First-principles data

| compound | space group | system | functional | remark | result |
|---|---|---|---|---|---|
| vitreous Hf2Si2O5N2 | - | one triplet O2 molecule, most favorable site in one cell, center to nearest glass atom 2.46 Å before insertion, shortest contact after insertion 2.52 Å for O–O | rev-vdW-DF2 on r2SCAN+rVV10 geometries | not checked against measurements; a learned potential made the glass; the search can miss sites where the gas takes an electron or reacts | insertion energy (from the gas phase, negative when bound) 0.69 eV |
| amorphous-phase Ga2O3 | - | Ga atom (bonded to 4 O at 1.79 to 1.89 Å) (the higher in coupling of 2 such), defect-free quenched configuration #6 | r2SCAN meta-GGA | such values missed their lab check; a learned potential made the glass | C_Q(⁷¹Ga) 11.8 MHz; asymmetry parameter of the nuclear quadrupole interaction 0.60 |
| 5-fold site on the GaF3(01-12) surface | - | ligand transfer F* + BBr3 → Br* + BFBr2, which hands Br to a top Ga atom (originally bonded to 5 F), surface unit cell of 2.01 nm² | rev-vdW-DF2//r2SCAN+rVV10 | not checked against measurements | adsorption energy before reaction (negative if bound) -1.00 eV; reaction energy ΔE = E(separated products) − E(separated reactants) -0.86 eV; reaction energy to the adsorbed products, referenced to the separated reactants, excluding desorption -0.99 eV; energy to desorb the gaseous product 0.14 eV |
| m-ZrO2 | - | Cl substituting for O neighboring Sr substituting for Zr, lowest-energy structure taken separately for each charge | r2SCAN meta-GGA | the supercell may bias an open shell's anisotropy; unreliable, as a carrier is only weakly bound; not checked against measurements | algebraically smallest eigenvalue of Pij, the elastic dipole tensor, in the -2 charge state with EF at the valence-band edge (positive if the crystal expands) 12.1 eV; intermediate principal value of the elastic dipole tensor (positive = expansive) for charge state -2, Fermi level at the VBM 27.7 eV; highest elastic dipole principal value for the defect with charge -2, Fermi level at the top of the valence band (expansion positive) 36.9 eV |
| β-Si3N4 (0001) with surface densities of 6.0 nm⁻² for NH2 and 6.0 nm⁻² for NH | - | surface N atom (bonded to H and Si, and to Si of the adsorbate; accepting an H bond from N, donating an H bond to N; level with the adsorbate-free surface's top heavy atom) beside the adsorbed product of the step N-SiH(NMe2)2* + H → N-SiH(NMe2)(NMeCH2)* + H2 (earlier: SiH(NMe2)3 binds at N-H and loses NMe2 as HNMe2), areal coverage of 0.67 per square nanometer | r2SCAN on r2SCAN+rVV10 geometries | the product may have lower forms | ground-state q_Bader(N) -2.02 e; Q_Bader of N (final state, incl. core-hole charge) -1.60 e |
| the third transition state in the aqueous cleavage of the Si-N bond of SiF3-NHSi(OH)3 (a cluster model of silicon nitride) by H3PO4 | - | 3 further explicit waters, etchant at 1 mol/L, associative path; at this point: Si-O forms | ωB97M-V/SMD//B3LYP-D4 | - | WBI of the Si–N bond to the leaving group 0.47; IAO charge on the central Si atom 2.01 e; IAO charge on the leaving N -0.97 e; WBI of the forming Si–O bond 0.04 |
| TaC | Fm-3m | dissolved Ir, rich limits set by the pure elements or spontaneous vacancies, ignoring other compounds | PBEsol on r2SCAN geometries | not checked against measurements | Ta-rich equilibrium activation enthalpy of interstitial diffusion, with its most stable site as the zero of energy 7.77 eV; C-rich equilibrium activation enthalpy of interstitial diffusion, with its most stable site as the zero of energy 8.20 eV |
| Al3Sc | Pm-3m | randomly distributed substitutional Pd on Al sites, concentration 16% on the aluminum sublattice, 12.0 per 100 sites overall, frozen ions, orientationally averaged | PBEsol + Kubo-Greenwood | - | residual resistivity ρ0 93.6 μΩ cm; ρ_res/c (c = defect concentration) 7.8 μΩ cm per % of sites |
| 4H-SiC | P6_3mc | antisite C on the Si sublattice neighboring vanadium substituting for Si, 4H polytype, charge +1, on the Si site with 4 C at 1.88 to 1.89 Å and the Si site with 4 C at 1.89 to 1.90 Å, atom: Si with 4 C at 1.87 to 1.92 Å, 3.0 Å from the defect | r2SCAN ΔSCF | such values missed their lab check; the frozen core may make Si's shifts 10 to 20% too large | Si 2p core-level shift relative to the same site in the perfect crystal 0.47 eV; Si 2p XPS chemical shift vs. the mean of all silicon sites in the defect-free crystal 0.45 eV; initial-state Si 2p binding-energy shift with respect to the corresponding site in the pristine crystal 0.53 eV; final-state relaxation contribution to the Si 2p BE shift from the perfect-lattice value at the same site -0.06 eV |
| cubic BN (F-43m) with Si/(Si+N) = 3.12% (2.7×10²¹ cm⁻³) | - | periodic dopant array, charge state q = 0, cell fixed to the undoped r2SCAN lattice, local symmetry 3m, no SOC | r2SCAN meta-GGA | not checked against measurements; another form is close in energy, and other methods may prefer it | atom-projected weight of Si at the conduction band edge EC 4.1 %; CBM exchange splitting ΔEex (minority − majority) 0.043 eV |
| hydroxylated α-cristobalite SiO2(101) (single silanols, 4.9 OH/nm²) | - | band of the rock of CH3 bonded to Si (mixed with the antisymmetric Si-C stretch of CH3 bonded to Si; the 3rd highest in wavenumber of 3 such; 2 modes per cell) at the reacting site before the step O-SiMe3* + HfCl4 → O-HfCl3* + SiMe3Cl (earlier: SiMe3(NMe2) binds at O-H and loses NMe2 as HNMe2), 1.6 nm² supercell | DFT (PBEsol) | not checked against measurements; less sure, as it couples to atoms that were held; rough, from few k-points | sum of the two in-plane components of the infrared intensity per cell 33 km/mol |
| HfN | Fm-3m | K substituting for Hf | RPBE on r2SCAN geometries | not checked against measurements | dissolution energy of K with elemental bulk K and Hf as reference states 3.88 eV |
| wz-ZnS with a cation-site Ca concentration of 33.3% | - | single-domain, fully relaxed Zn32Ca16S48 supercell, one special quasi-random structure | DFT-LDA | not checked against measurements | thin-film piezoelectric coefficient d33,f along c, substrate-clamped 13.47 pm/V |
| monoclinic HfO2(-111) hydroxylated to 2.3 terminal OH/nm² and 2.3 bridging OH/nm² | - | reaction O-InMe2* + H2O → O-InMe(OH)* + CH4 (co-reactant's ligand exchange; following O-H* + InMe3 → O-InMe2* + CH4; the grafted In is bonded to one O and one OH of the surface), 1.31 nm² surface cell | r2SCAN+rVV10 | - | slab HOMO energy vs. vacuum after reaction (any gas-phase product removed) -6.33 eV; E_LUMO − E_vac of the slab after reaction, with any gaseous byproduct removed -1.58 eV; outward dipole moment change Δμ per cell after the reaction step, relative to the surface before it, excluding any gas-phase product 0.30 e Å |
| bare anatase TiO2(101) | - | N atom (bonded to 2 C and Si, and to Ti of the surface; one of 2 alike) of intact adsorbed SiMe2(NMe2)2, coverage 0.86 per nm² | HSE06 ΔSCF on r2SCAN+rVV10 geometries | not checked against measurements | ΔEb(N 1s) vs. N bound to 2 C and one Si in gaseous (CH3)2Si[N(CH3)2]2 1.04 eV |
| elementary step *Ti(CH3) → *Ti(CH2) + *H on the Si/Ti-terminated (131) facet of TiSi2 (C54 structure, a < b < c) | - | - | harmonic transition-state theory on rev-vdW-DF2 | this method missed its lab check on barriers | log10 of the forward rate coefficient in s⁻¹ at 200 °C 3.1; log10 of the forward rate coefficient in s⁻¹ at 300 °C 4.7; log10 of the forward rate coefficient in s⁻¹ at 400 °C 5.9; base-10 logarithm of the per-site reverse rate constant in s⁻¹ at 300 °C and unit coverages 9.2 |
| TaSi2 | P6222 | interstitial O, most stable site, O next to 2 Si, O taken from H2O with release of H2 | r2SCAN meta-GGA | not checked against measurements | E_sol (no ZPE) 2.41 eV; ZPE-corrected solution energy 2.19 eV |
| gaseous MnCp(CO)(OH2) | - | name: aqua(carbonyl)(cyclopentadienyl)manganese | ωB97M-V//ωB97X-D3(BJ) | a ground state's spin is unsure | triplet–quintet electronic energy gap, E(triplet) − E(quintet) 0.07 eV |
| solid Mn2(C7H12N3)2(C5H5)2 (C7H12N3 has SMILES C1CN=C2[N-]CCCN2C1) | - | crystalline molecular solid, P-1 symmetry, primitive-cell Z = 1 | rev-vdW-DF2 | the crystal's bond lengths may be wrong, to judge by measurements | d_avg(Mn–N) 2.156 angstrom; d_avg(Mn–C) 2.491 angstrom; mean bridged Mn–Mn separation 2.780 angstrom; intermolecular d_min(C···H) 2.61 angstrom; closest intermolecular H···H contact 2.29 angstrom; closest intermolecular C···C contact 3.53 angstrom |
| Ru(0001)-(2×2) with 0.25 ML of O in hcp sites | - | Hf atom (bonded to O and 11 C, and to O of the surface) of intact adsorbed Hf(MeCp)2Me(OMe), areal coverage of 0.57 per square nanometer | r2SCAN+rVV10 | at best metastable, as a reacted form is lower | Hf–O bond length 2.24 angstrom; shortest Hf–C bond length 2.38 angstrom; maximum Hf–C bond length 2.58 angstrom; bond length between adsorbate Hf and surface O 2.20 angstrom; vertical distance above the highest heavy atom of the adsorbate-free surface 2.3 angstrom |
| Cl in place of Si at the coincidence phase boundary where Si-terminated NiSi2(111) meets Si-terminated 3C-SiC(111) | - | areal solute density 1/1.13 nm⁻², commensurate 9:13 surface cells, θ = 13.9°, ε(SiC) = 2.9%, 2.9% | DFT (PBEsol) | the same calculation in r2SCAN missed its lab check; an idealized interface, with no sites tried inside the SiC; the conductor would break within itself first; includes a transfer of charge that parted faces wouldn't have | Rice-Wang change in work of separation per solute atom, solute on the SiC fracture surface (negative if embrittling) -3.26 eV |
| gaseous Ru(CO)2(PMe3) | - | name: dicarbonyl(trimethylphosphine)ruthenium | G0W0@ωB97X-D3(BJ)//ωB97X-D3(BJ) | not checked against measurements | EB of occupied level 7 (numbered from the HOMO, degenerate levels grouped) 14.0 eV; EB of occupied level 8 (numbered from the HOMO, degenerate levels grouped) 14.2 eV; EB of occupied level 9 (numbered from the HOMO, degenerate levels grouped) 14.2 eV; EB of occupied level 10 (numbered from the HOMO, degenerate levels grouped) 14.4 eV; EB of occupied level 11 (numbered from the HOMO, degenerate levels grouped) 14.6 eV; EB of occupied level 12 (numbered from the HOMO, degenerate levels grouped) 14.7 eV |
| parallel two-layer stack with GaSe (AbbA sites) below and CdCl2 (CaB sites) above | - | site letters run upward, cations lowercase and anions uppercase, layers constrained to equal in-plane lattice constants | HSE06-D3(BJ) on r2SCAN+rVV10 geometries | not checked against measurements; sensitive to the layer spacing, which this method didn't relax | energy difference from the AbbA BcA-stacked bilayer -2.28 meV per unit cell |
| the reaction Al(Me-amd)(C2H5)* → Al(Me-amd)* + C2H5* on Al/Cu-terminated θ-CuAl2(101) | - | Me-amd: N,N'-dimethylacetamidinate | r2SCAN+rVV10//rev-vdW-DF2 | this method puts whole depositions too far uphill | surface reaction energy ΔE, each adsorbate in its own cell 0.00 eV |